DFT results

- Na4PbCl6 (Cmcm): r2SCAN m*_DOS (electrons) 3.9 m₀, N_c at room temperature 2e+20 cm⁻³, ΔE to next CB 0.00 eV, m_h* 2.7 m₀, density of states effective mass of holes 4.6 m₀, valence-band effective DOS at room temperature 2.5e+20 cm⁻³
- Ac2P3N7 (C2/c, #15): r2SCAN m*_DOS (electrons) 1.5 m₀, N_c at room temperature 4.7e+19 cm⁻³, ΔE to next CB 0.00 eV, m_h* 2.3 m₀, density of states effective mass of holes 5.3 m₀, valence-band effective DOS at room temperature 3.1e+20 cm⁻³
- half-Heusler ThNiSn: r2SCAN m*_DOS (electrons) 1.8 m₀, N_c at room temperature 5.8e+19 cm⁻³, ΔE to next CB 1.81 eV, m_h* 0.65 m₀, density of states effective mass of holes 3.3 m₀, valence-band effective DOS at room temperature 1.5e+20 cm⁻³
- C4H6BCrF5N2 (C2/c, #15): r²SCAN+rVV10 m*_DOS (electrons) 6.0 m₀, N_c at room temperature 3.7e+20 cm⁻³, energy separation to the next conduction band of the same spin 0.35 eV, density of states effective mass of holes 27 m₀, valence-band effective DOS at room temperature 3.5e+21 cm⁻³, E(VB) − E(VB−1) in the spin channel of the valence-band maximum 0.75 eV
- Rb2Co(H2P2O7)2·2H2O (P-1, #2): r²SCAN+U m*_DOS (electrons) 17 m₀, N_c at room temperature 1.7e+21 cm⁻³, energy separation to the next conduction band of the same spin 0.90 eV, separation between the spin-up and spin-down conduction band minima 0.87 eV, density of states effective mass of holes 17 m₀, valence-band effective DOS at room temperature 1.7e+21 cm⁻³
- Li2Ag(CO3)2 (P-1, #2): r2SCAN m*_DOS (electrons) 19 m₀, N_c at room temperature 2e+21 cm⁻³, energy separation to the next conduction band of the same spin 3.78 eV, m_h* 5.3 m₀, density of states effective mass of holes 13 m₀, valence-band effective DOS at room temperature 1.1e+21 cm⁻³
- Cu3AsS3 (C2/c): r2SCAN m*_DOS (electrons) 1.1 m₀, N_c at room temperature 2.7e+19 cm⁻³, ΔE to next CB 0.17 eV, m_h* 1.3 m₀, density of states effective mass of holes 1.8 m₀, valence-band effective DOS at room temperature 6.2e+19 cm⁻³
- rubidium strontium fluoride (RbSrF3) (P4/mbm, #127): r2SCAN m*_DOS (electrons) 0.52 m₀, N_c at room temperature 9.5e+18 cm⁻³, ΔE to next CB 2.13 eV, m_h* 10 m₀, density of states effective mass of holes 32 m₀, valence-band effective DOS at room temperature 4.5e+21 cm⁻³